First-principles data

[r2SCAN+rVV10] lone Bi ad-atom directly on AlN(10-10), with no layer in between: distance to the nearest N atom (at the easiest hop's saddle) = 2.59 Å, height above the clean surface's outermost atom (at the easiest hop's saddle) = 2.03 Å, Bader charge (at the easiest hop's saddle) = -0.08 e, magnitude of its Hirshfeld spin moment (at the easiest hop's saddle) = 0.44 μB
[rev-vdW-DF2] isolated Hf adatom on clean β-Mo2N(001): distance to the nearest N atom (at its lowest site) = 2.01 Å, height above the clean surface's outermost atom (at its lowest site) = 1.62 Å, Bader charge (at its lowest site) = 0.79 e, magnitude of its Hirshfeld spin moment (at its lowest site) = 0.00 μB
[rev-vdW-DF2] lone Hf adatom on the bare (001) facet of tetragonal W2N (isotypic with β-Mo2N) (remark: the adatom is metastable, as it's lower once it enters or rearranges the surface; the surface is metastable, as it has a lower form): distance to the nearest N atom (at its lowest site) = 2.04 Å, height above the clean surface's outermost atom (at its lowest site) = 1.64 Å, Bader charge (at its lowest site) = 0.87 e, magnitude of its Hirshfeld spin moment (at its lowest site) = 0.00 μB